Computed values

r²SCAN predicts that Be$_3$ZnSe$_4$ (space group P$\bar{4}$3m) has a volume per atom of 19 Å3/atom.
HSE predicts that magnesium selenide (space group P4$_2$/mnm) ((100) biaxial strain, ε = +0.8%) has a computed minimum direct energy gap of 3.609 eV. Experimentally, unstrained MgSe (zinc blende, F-43m) has a band gap of 4.05 eV (300 K).
GGA-PBEsol gives TaNi$_2$Al (space group P4/mmm) a formation energy from the elements of -0.4 eV/atom.
HSE gives Li2Si (space group R-3m) a density of states within about 0.2 eV of the Fermi energy of 0.150 states/eV per atom.
SOGGA predicts that Sc$_6$TeSe$_{12}$ (space group R$\bar{3}$) has a volume per atom of 23 Å3/atom.
SevenNet-0 (machine-learned potential) gives LiPS (space group P2$_1$/m) (remark: doubtful: it relaxed to a cell whose proportions differ from the given one's by over 8%) a formation energy from the elements of -0.7 eV/atom.
r2SCAN+rVV10 predicts that In3Al4P3As4 (space group R3m) (remark: doubtful: it includes the strain energy of another functional's geometry) has a formation energy from the elements of -0.5 eV/atom.
GW (G0W0 from PBEsol) gives CdIn$_2$SiO$_6$ (space group R$\bar{3}$) a computed minimum direct energy gap of 2.829 eV.
HISS predicts that Fe$_3$GaSi$_2$ (space group P4/mmm) has a density of states within about 0.4 eV of the Fermi energy of 0.154 states/eV per atom.
GGA-PBEsol gives HfScCu (space group P4/nmm) a bulk modulus of 96 GPa.
HSE predicts that Bi2TeO6 (space group Ccce) (on the lattice of Bi2SeO6) has a computed minimum direct energy gap of 2.513 eV.
r²SCAN predicts that YMg3Pt4Sb4 (space group P-43m) has a formation energy from the elements of -0.9 eV/atom.
GGA-PBEsol predicts that C$_2$V$_3$Mo (space group P$\bar{3}$m1) has a volume per atom of 11 Å3/atom.
optB88-vdW predicts that BaLa2O4 (space group Fd-3m) (remark: doubtful: it includes the strain energy of another functional's geometry) has a formation energy from the elements of -3.5 eV/atom.
HSE predicts that Ag2 Cu1 O4 Sb1 (space group P1) (in the Ag2CuAsO4 lattice) (remark: doubtful) has a computed electronic band gap of 0.5 eV.
DD-r2SCANH predicts that Nb2O5 (space group C2/m) (+1.6% uniaxial strain along [100], other dimensions held) has a computed minimum direct energy gap of 5.186 eV. Experiment gives unstrained Nb2O5 (orthorhombic, Pbam) a band gap of 3.5 eV.
TASK predicts that rock-salt thorium nitride (space group Fm$\bar{3}$m) has a computed electronic band gap of 0.0 eV.
GGA-PBEsol gives BaCuF$_4$ (space group P4/mbm) a Debye temperature (elastic) of 282.5 K.
optB88-vdW predicts that CsRbInGaO$_4$ (space group I$\bar{4}$) (under an applied pressure of 9 GPa) has a volume per atom of 17 Å3/atom.
HSE predicts that Hf4Ta2Nb2SiGe3 (space group C2) has a computed electronic band gap of 0.0 eV.
PET-OMAD-S (machine-learned potential) predicts that TiRuNiAl (space group P4mm) (remark: without LO-TO splitting) has a highest optical phonon frequency at Γ of 409 cm^-1.
rVV10 predicts that K$_2$Li$_4$BiAs (space group Pmm2) has a formation energy from the elements of -0.6 eV/atom.
PET-OMAD-S (machine-learned potential) gives magnesium boronitride (space group P6$_3$/m) a formation energy from the elements of -1.0 eV/atom.
PET-OMAD-S (machine-learned potential) gives La$_2$Ag$_2$O$_5$ (space group C2/m) (under an applied pressure of 2 GPa) a lowest Γ-point phonon frequency excluding acoustic modes (imaginary reported as negative) of 64.48 cm^-1.